SiO2 on polar Al0.25Ga0.75N surfaces, Ga atom (bonded to 1 H at 1.53 Å and 3 N at 1.97 to 1.99 Å; 0.7 Å into the Al0.25Ga0.75N from the interface at the metal face (0001) of Al0.25Ga0.75N) in a stack; HSE06 ΔSCF (remark: atoms' shifts narrowly missed their lab check; one small model of the interface); core-level Ga 2p binding-energy shift (relative to the mean line inside the Al0.25Ga0.75N) -0.43 eV
amorphous multicomponent oxide with In, Ga and Zn cations in a mole ratio of 1:3:2, Ga atom (neighbours O at 1.83, 1.84, 1.88 and 1.88 Å; nearest metal Zn at 2.85 Å), defect-free, quenched sample 1; r2SCAN ΔSCF (remark: not checked against measurements; a learned potential made the glass); core-level Ga 2p binding-energy shift (relative to its element's mean in the defect-free film) 0.11 eV
non-crystalline InGaZnO4, Ga atom (neighbours O at 1.86, 1.87, 1.89, 1.92 and 2.13 Å; nearest metal Ga at 2.88 Å; 2.5 Å from the defect) at interstitial H (charge +1; as a hydroxyl; nearest metals Ga at 2.5 Å, In at 2.6 Å, In at 2.7 Å, In at 2.9 Å and Ga at 2.9 Å); HSE06 ΔSCF on r2SCAN geometries (remark: not checked against measurements; a learned potential made the glass; includes a lasting rearrangement of the glass; without the cell's charged background, about 0.2 eV higher per unit of positive charge); core-level Ga 2p binding-energy shift (relative to its element's mean in the defect-free film) 0.10 eV
amorphous multicomponent oxide with In, Ga and Zn cations in a mole ratio of 1:2:1, Ga atom (with a share of the trapped electrons; neighbours O at 1.87, 1.88 and 1.93 Å; nearest metal In at 2.56 Å; 4.06 Å from the defect) at interstitial H (charge -1; as a hydroxyl; nearest metals Zn at 2.3 Å, Ga at 2.4 Å, Zn at 2.9 Å, In at 2.9 Å and Ga at 3.0 Å); LAK ΔSCF on r2SCAN geometries (remark: not checked against measurements; a learned potential made the glass; metals trap two of the electrons, and in HSE06 such forms are almost never as stable as charge +1; includes a lasting rearrangement of the glass; without the cell's charged background, about 0.2 eV higher per unit of positive charge); core-level Ga 2p binding-energy shift (relative to its element's mean in the defect-free film) -0.53 eV
non-crystalline Ga2O3, Ga atom (with a share of the trapped electrons; neighbours O at 1.86, 1.92 and 1.94 Å; nearest metal Ga at 2.41 Å; 2.48 Å from the defect) at interstitial H (charge -1; as a hydroxyl; nearest metals Ga at 2.5 Å, Ga at 2.6 Å, Ga at 2.6 Å, Ga at 2.7 Å and Ga at 3.0 Å); r2SCAN ΔSCF (remark: not checked against measurements; a learned potential made the glass; metals trap two of the electrons, and in HSE06 such forms are almost never as stable as charge +1; without the cell's charged background, about 0.2 eV higher per unit of positive charge); core-level Ga 2p binding-energy shift (relative to its element's mean in the defect-free film) -0.43 eV
As-terminated In0.5Ga0.5As(001)/Al2O3 heterostructure, Ga atom (bonded to 3 As at 2.57 to 2.81 Å; 2.7 Å from the defect's centre; 2.4 Å into the In0.5Ga0.5As from the interface) at O on As's site with added H (charge 0; 4.4 Å into the In0.5Ga0.5As from the interface) in a stack; r2SCAN ΔSCF on HSE06 geometries (remark: atoms' shifts narrowly missed their lab check; one small model of the interface; the alloy is an ordered stand-in); core-level Ga 2p binding-energy shift (relative to the mean line inside the In0.5Ga0.5As without the defect) -0.45 eV
amorphous multicomponent oxide with In, Ga and Zn cations in a mole ratio of 5:1:6, Ga atom (neighbours O at 1.85, 1.86 and 1.87 Å; H at 1.63 Å; nearest metal In at 3.02 Å; 1.63 Å from the defect) at an O vacancy holding one H (charge +1; as H on metal; the missing O was bonded to 1 In, 1 Ga and 1 Zn; nearest metals Zn at 1.8 Å, Ga at 2.0 Å, In at 2.7 Å, Zn at 3.3 Å and Zn at 3.4 Å); r2SCAN ΔSCF (remark: not checked against measurements; a learned potential made the glass; without the cell's charged background, about 0.2 eV higher per unit of positive charge); core-level Ga 2p binding-energy shift (relative to its element's mean in the defect-free film) 0.15 eV
zinc-blende GaAs [F-43m], C on As's site next to interstitial H, charge 0, atom: Ga with 1 C at 2.04 Å and 3 As at 2.47 to 2.52 Å, 2.0 Å from the defect; r2SCAN ΔSCF (remark: such values missed their lab check, which had only other elements; one k-point can split like atoms by about 0.3 eV); core-level Ga 2p binding-energy shift (relative to the perfect crystal) -0.14 eV; initial-state part of the Ga 2p shift (relative to the perfect crystal) -0.23 eV; final-state (screening) part of the Ga 2p shift (relative to the perfect crystal) 0.09 eV
amorphous indium-gallium oxide (1:2 In:Ga), Ga atom (with a share of the trapped electrons; neighbours O at 1.87, 1.90 and 1.97 Å; nearest metal In at 2.75 Å; 1.62 Å from the defect) at an O vacancy (charge 0; the missing O was bonded to 2 In and 1 Ga; nearest metals Ga at 1.6 Å, In at 1.9 Å, In at 2.4 Å, Ga at 3.0 Å and Ga at 3.4 Å); LAK ΔSCF on r2SCAN geometries (remark: not checked against measurements; a learned potential made the glass); core-level Ga 2p binding-energy shift (relative to its element's mean in the defect-free film) -0.42 eV
amorphous gallium-zinc oxide (2:1 Ga:Zn), nearest metal to an H on metal at an O vacancy holding one H (charge +1); HSE06 ΔSCF on r2SCAN geometries (remark: not checked against measurements; a learned potential made the glass; without the cell's charged background, about 0.2 eV higher per unit of positive charge; some sites include a lasting rearrangement of the glass); core-level Ga 2p binding-energy shift (relative to its element's mean in the defect-free film, mean over 6 sites where that is Ga) -0.12 eV; core-level Ga 2p binding-energy shift (relative to its element's mean in the defect-free film, lowest of 6 sites where that is Ga) -1.06 eV; core-level Ga 2p binding-energy shift (relative to its element's mean in the defect-free film, highest of 6 sites where that is Ga) 0.51 eV
wurtzite GaN [P63mc], B on Ga's site next to interstitial N, charge -1, atom: Ga with 5 N at 1.99 to 2.20 Å, 2.0 Å from the defect; r2SCAN ΔSCF (remark: such values missed their lab check, which had only other elements); core-level Ga 2p binding-energy shift (relative to the perfect crystal) -0.77 eV; initial-state part of the Ga 2p shift (relative to the perfect crystal) -0.77 eV; final-state (screening) part of the Ga 2p shift (relative to the perfect crystal) 0.00 eV
amorphous indium-gallium oxide (3:1 In:Ga), Ga atom (neighbours O at 1.84, 1.84, 1.90 and 1.93 Å; nearest metal In at 3.03 Å), defect-free, quenched sample 3; LAK ΔSCF on r2SCAN geometries (remark: not checked against measurements; a learned potential made the glass); core-level Ga 2p binding-energy shift (relative to its element's mean in the defect-free film) 0.29 eV